Computed values

monoclinic TeSe₄ in Cc by HSE06 with spin–orbit coupling -> intrinsic carrier concentration at 600 K 5.5e+15 per cm³, intrinsic carrier concentration at 900 K 3.5e+17 per cm³
orthorhombic TiGeO₄ in Cmmm, conduction-band electrons by r2SCAN with spin–orbit coupling -> Seebeck coefficient (1e+18 cm⁻³ doping, 300 K) -446 uV/K, Seebeck coefficient (1e+19 cm⁻³ doping, 300 K) -252 uV/K, Seebeck coefficient (1e+20 cm⁻³ doping, 300 K) -95 uV/K, Seebeck coefficient (1e+21 cm⁻³ doping, 300 K) -34 uV/K
AlB2-type ZrB₂ in P6/mmm by DFT (r2SCAN) -> ∂Pa/∂T at constant strain at 300 K 3.5 MPa/K, thermal pressure coefficient along the b axis at 300 K 3.5 MPa/K, ∂Pc/∂T at constant strain at 300 K 3.6 MPa/K
SrCa2F6 in I4/mmm by DFT (r2SCAN) (remark: without LO-TO splitting) -> highest phonon wavenumber at q = 0 (without LO–TO splitting) 412 cm-1
orthorhombic PdErP in Pnma, mobile holes (h⁺) by r2SCAN with spin–orbit coupling (remark: The undoped crystal's own electrons and holes change the coefficient by 10 μV/K or more up to 10¹⁹ per cm³ at 300 K, up to 10²⁰ at 600 K and up to 10²⁰ at 900 K, and the second set's often at heavier doping and lower temperature too. Those values, of which some even have their sign reversed, hang on the overlap, and on giving electrons and holes the same relaxation time. r2SCAN can close a real gap. In the DFT code and without spin-orbit coupling, HSE06 gives these bands no gap) -> Seebeck coefficient (1e+18 cm⁻³ doping, 300 K) -11 uV/K, Seebeck coefficient (1e+19 cm⁻³ doping, 300 K) 31 uV/K, Seebeck coefficient (1e+20 cm⁻³ doping, 300 K) 60 uV/K
Zn4BeS5 in I-4m2 by DFT (r2SCAN) -> highest phonon frequency ω_max 581 cm-1, ωLO,max at Γ 581 cm-1, mean vibrational frequency 246 cm-1, TD derived from the average phonon frequency 471 K, largest gap in the phonon spectrum 15 cm-1, zero-point energy 45.7 meV atom⁻¹
tetragonal SnGeSi₂ in I4̄2d by DFT (r2SCAN) -> phonon frequency ω of the mode with the highest Raman intensity 386 cm-1, percentage contribution of the strongest mode to the total integrated Raman intensity 45, Raman efficiency (strongest line) 9900 ×10⁻⁹ per cm per sr, Raman efficiency (total) 22000 ×10⁻⁹ per cm per sr, average electronic contribution to the dielectric constant 14.19
YTaO4 in P21/c, holes by HSE06 with spin–orbit coupling -> maximum PF/τ at 300 K 13 ×10¹⁰ W/(m K² s), maximum PF/τ at 600 K 24 ×10¹⁰ W/(m K² s), maximum PF/τ at 900 K 25 ×10¹⁰ W/(m K² s)
K2CuVS4 in Fddd by r2SCAN+rVV10 and r2SCAN -> phonon frequency ω of the mode with the highest Raman intensity 420 cm-1, percentage contribution of the strongest mode to the total integrated Raman intensity 45, Raman efficiency (strongest line) 2200 ×10⁻⁹ per cm per sr, Raman efficiency (total) 4800 ×10⁻⁹ per cm per sr, average electronic contribution to the dielectric constant 4.85
orthorhombic LiGe₂N₃ in Cmc2₁ by DFT (r2SCAN) -> N a-axis RMS displacement at 298 K 0.068 Å, square root of the b-axis mean-square displacement of N at 298 K 0.067 Å, u_rms of N along c at 298 K 0.067 Å
triclinic BiAs₂S₄ in P1, T = 300 K by r2SCAN+rVV10 -> a-axis lattice thermal conductivity of a single 100 nm grain 0.51 W/(m·K), κL ∥ b (within one 100 nm grain) 0.54 W/(m·K), c-axis κph within one 100 nm crystallite 0.48 W/(m·K)
monoclinic Ni₃PtO₈B₂ in C2/m, T = 300 K by r2SCAN+U -> median velocity of phonons carrying heat along the best-conducting direction 2.6 km/s, median relaxation time τ of the heat carriers in the direction of maximum thermal conductivity 16 ps
orthorhombic ZrSrSe₃ in Pnma, mobile holes (h⁺) by r2SCAN with spin–orbit coupling (remark: The undoped crystal's own electrons and holes change the coefficient by 10 μV/K or more up to 10¹⁸ per cm³ at 600 K and up to 10¹⁹ at 900 K, and the second set's often at heavier doping and lower temperature too. Those values hang on the gap, and on giving electrons and holes the same relaxation time. r2SCAN usually makes a gap too narrow. HSE06 gives these bands a gap of 0.69 eV) -> Seebeck coefficient (1e+18 cm⁻³ doping, 900 K) 33 uV/K, Seebeck coefficient (1e+19 cm⁻³ doping, 900 K) 195 uV/K, Seebeck coefficient (1e+20 cm⁻³ doping, 900 K) 189 uV/K, Seebeck coefficient (1e+21 cm⁻³ doping, 900 K) 70 uV/K
hexagonal Al₃PtSc₃Ge₂ in P6̄2m by PBEsol with spin–orbit coupling -> λep 0.48, proportion of the total e-ph coupling strength λ carried by the three lowest-lying branches 23 %, superconducting transition temperature 1.2 K, Tc (anisotropic) 1.8 K, Tc (McMillan) 1.4 K, superconducting transition temperature from the Allen–Dynes formula 1.4 K
tetragonal Ni₃P in I4̄, T = 600 K by DFT (r2SCAN) (remark: metallic, and in good metals electrons carry most of the heat; the lattice part leaves out scattering by electrons, so may be too high) -> lattice thermal conductivity (kL) 1.6 W/(m·K), phonon thermal conductivity of the isotopically pure crystal 1.7 W/(m·K), κph with boundary scattering for 100 nm grains 1.5 W/(m·K), lattice thermal diffusivity 0.44 mm²/s, CV 3.78 MJ/(m³ K), mode-heat-capacity-weighted average anharmonic linewidth as a percentage of frequency 5.0
Bi2O2Se in I4/mmm, holes by HSE06 with spin–orbit coupling -> Seebeck coefficient (1e+18 cm⁻³ doping, 900 K) 195 uV/K, Seebeck coefficient (1e+19 cm⁻³ doping, 900 K) 560 uV/K, Seebeck coefficient (1e+20 cm⁻³ doping, 900 K) 379 uV/K, Seebeck coefficient (1e+21 cm⁻³ doping, 900 K) 197 uV/K